formula	space group	case	method	remark	result
AuBr₃Rb₄	Cmmm	neutral Oᵢ defect, 32-atom cell, from the pure elements	DFT-PBEsol	-	formation energy E_f -1.21 eV
Ir3Co5	I4/mmm	neutral Co vacancy (next to 6 Co and 6 Ir), 32-atom cell, Ir-rich	DFT-r2SCAN	-	formation energy E_f 1.83 eV
CNi₃	P6₃22	neutral C(Ni) defect, 24-atom cell, Ni-rich	AM05	doubtful: it includes the strain energy of another functional's geometry	formation energy E_f 3.21 eV
Ba3InO	Pm-3m	N substituting for O, 25% N	HISS	-	DOS near E_F (about ±0.4 eV) 0.696 states/eV per atom
Mg3Ge2	P43212	-	DFT-r2SCAN	-	enthalpy of formation -0.13 eV per atom
Se₂Sn	R3̄m	sheet, 1 layer	PBEsol+D3(BJ)	-	ionization potential 5.91 eV
F₆Li₂Pb	R3	neutral V(F) defect (site 1 of 2), 36-atom cell, from the pure elements	r2SCAN+rVV10	doubtful: it includes the strain energy of another functional's geometry	formation energy E_f 3.34 eV
IrNb	P4/mmm	Cd(Nb) defect, 1 in 16	r2SCAN+SOC	-	DOS near E_F (about ±0.4 eV) 0.805 states/eV per atom
Cu₄Si₂Y₃	C2/m	(001) facet, 7.7 Å film	r2SCAN+SOC	-	work function φ 3.58 eV
S₂Si	P2₁/c	In(Si) defect, 6.25% In	r2SCAN0	-	calculated widest gap in the density of states around E_F 3.660 eV; calculated electronic gap between occupied and empty levels 1.187 eV; net μ_spin per cell 1 μ_B; largest atomic spin magnetic moment 0.451 μ_B
As₅Ga₆In₂Sb₃	P3m1	P(As) defect (site 3 of 5), 1 in 15	DFT-PBEsol	-	ΔE_sub 0.01 eV
δ-WN	P-6m2	As substituting for W, 1 in 18	r2SCAN+rVV10	-	ΔE_sub 2.22 eV